ScMgNO (Pbcm, no. 57) | SevenNet-0 (machine-learned potential) | volume per atom 13 Å³ per atom
Ni3Co5Nb4 (Pm, no. 6) | PBEsol | volume per atom 12 Å³ per atom